First-principles data

| crystal | symmetry | case | theory | remark | density of states within about 0.4 eV of the Fermi level [states/eV per atom] |
|---|---|---|---|---|---|
| tetragonal yttrium dicarbide | - | - | r2SCAN+SOC | - | 0.241 |
| NbPdGe | P$\bar{6}$2m, #189 | neutral Ge on the Pd site ($\mathrm{Ge_{Pd}}$), 27-site supercell | DFT-PBEsol | - | 0.654 |
| Sc$_6$PtSe$_2$ | P$\bar{6}$2m, #189 | - | GAM | - | 1.039 |
| HfTi4S10 | P-3m1 | neutral S vacancy (site 2 of 5), 60-atom cell | rVV10 | - | 0.374 |
| Zr3TiWSi3 | P-6c2 | - | BLYP | - | 0.627 |
| MgScGa | P6$_3$/mmc, #194 | neutral Ga on the Sc site ($\mathrm{Ga_{Sc}}$), 36-site supercell | DFT-HSE06 | - | 0.298 |
| La$_3$Ga | P6$_3$/mmc, #194 | Si atom occupying a Ga lattice site ($\mathrm{Si_{Ga}}$), substitution level 1/6 | HISS | - | 0.777 |
| trititanium aluminide | I4/mmm, #139 | neutral missing Ti atom ($\mathrm{v_{Ti}}$) (site 1 of 2), 36-site supercell | DFT-PBEsol | - | 1.113 |
| K$_3$ZnF$_6$ | I4/m, #87 | neutral Li at an interstitial site ($\mathrm{Li_{i}}$), 30-site supercell | vdW-DF3-opt1 | - | 0.537 |
| PdCoO$_2$ delafossite | - | - | SCAN | - | 0.162 |
| Ba$_5$Pt$_2$In | Fmmm, #69 | - | r2SCAN+SOC | - | 0.727 |
| Zr$_4$NbCN$_4$ | Cm, #8 | neutral C interstitial ($\mathrm{C_{i}}$), 30-site supercell | r2SCAN+SOC | doubtful: the cells may differ in a second way, such as a distortion that only some of them made, so their differences needn't come from the stated change | 0.288 |